Computed values

Crystal & Symmetry & System & Functional & Remark & Result \\
\hline
Ag4CuAl3 & P2/m & (110) surface, 12.3 Å film & LDA & - & density of states N(E) averaged over approximately E$_{F}$ ± 0.2 eV 0.300 states/eV per atom \\
S8 Sn2 Ta1 Zr1 & P2/m, No. 10 & In$_\text{Sn}$ (site 2 of 2), 1 out of 4 & r2SCAN+D3(BJ) & doubtful: the average over energy may be far from the value at the Fermi level itself, and can even change the other way & density of states N(E) averaged over approximately E$_{F}$ ± 0.4 eV 0.323 states/eV per atom \\
Hf3ZrNb2N6 & P-6m2 & neutral Hf vacancy (site 1 of 2), 48-atom cell, from the pure elements & r2SCAN+SOC & - & formation enthalpy 2.32 eV \\
Na3 Nb1 Se4 & I$\bar{4}$3m, No. 217 & - & MS2 & - & electron band mass 0.95 m_e \\
Ba1 Se3 Si1 & C2/m, No. 12 & As$_\text{Se}$ (3-fold site), 8.33% As substitution & optB86b-vdW & - & total magnetic moment per cell 0.999 Bohr magnetons; largest local magnetic moment (spin contribution) 0.284 Bohr magnetons \\
SnSO & P213 & - & M05-2X & - & median optical transition energy E$_{med}$ 9.152 eV \\
O2 Pb1 S2 Sr1 Zn2 & P3m1, No. 156 & nanosheet, 1L & rev-vdW-DF2 & - & enthalpy of formation -1.32 eV per atom \\
YPdBC & P4/nmm & (100) surface, 11.1 Å film & BEEF-vdW & doubtful: it includes the strain energy of another functional's geometry & surface energy σ 1.72 J m-2 \\
Co1 Fe1 Ge2 Sc1 & I$\bar{4}$m2, No. 119 & Ni$_\text{Fe}$, 1 out of 5 & HSE06 & - & substitutional energy -1.92 eV \\
AgBC4N4 & P-43m & Au substituting for B, 1 in 4 & r²SCAN & - & substitutional energy 3.27 eV \\
Cu1 Mg1 Sb1 & Cmc2$_{1}$, No. 36 & Se$_\text{Sb}$, 1 out of 8 & TASK & - & density of states N(E) averaged over approximately E$_{F}$ ± 0.4 eV 0.141 states/eV per atom \\
Cu1 Ge1 & P6$_{3}$/mmc, No. 194 & - & r²SCAN & - & length of lattice vector a 3.795 Å; length of lattice vector c 4.893 Å \\
Rh3 Sc1 Y2 & P4/mmm, No. 123 & Cd$_\text{Sc}$, 1 out of 4 & BEEF-vdW & - & substitutional energy 1.32 eV \\
As1 Fe5 & Cmmm, No. 65 & (010) face, film thickness 5.9 Å & HSE06 & doubtful & work function 4.80 eV \\
Pb1 Se2 Sn1 & Cmmm, No. 65 & (100) face, film thickness 10.6 Å & HISS & doubtful & work function 4.36 eV \\
ScAlO$_{3}$ perovskite & Pnma, No. 62 & Li$_\text{Sc}$, 1 out of 8 & WC & doubtful: it includes the strain energy of another functional's geometry & substitutional energy 8.31 eV \\
In2 O4 Pb1 & Fd$\bar{3}$m, No. 227 & - & MACE-MPA-0+D3(BJ) (machine-learned potential) & - & cell volume per atom 15.7 Å^3/atom \\
CaCuSn & P4/nmm & (100) surface, 6.7 Å film & SOGGA & - & work function 3.53 eV \\
TaVSi2AsP & P4mm & - & PBEsol & - & density of states N(E) averaged over approximately E$_{F}$ ± 0.4 eV 0.270 states/eV per atom; E$_{mix}$ (ref. TaVSi$_{2}$As$_{2}$ and TaVSi$_{2}$P$_{2}$, both P4mm) 28.31 meV/atom \\
CoGe & Pnma & (100) surface, 13.4 Å film & r²SCAN & - & work function 4.83 eV \\
In1 Ta4 & I4/m, No. 87 & (001) face, film thickness 6.9 Å & r²SCAN & - & surface energy σ 2.47 J m-2 \\
Sc3Ru3Ge2Si & P-62m & neutral H interstitial, 27-atom cell & HSEsol & - & density of states N(E) averaged over approximately E$_{F}$ ± 0.4 eV 0.217 states/eV per atom \\
Ga2 Pd9 Ta1 & P4/mmm, No. 123 & neutral V$_\text{Ta}$, 48 atoms per supercell & HSE06 & doubtful & density of states N(E) averaged over approximately E$_{F}$ ± 0.4 eV 0.354 states/eV per atom \\
Cl1 S1 Sc1 & Pmmn, No. 59 & - & HSE06+D3 & - & calculated bandgap 3.17 eV \\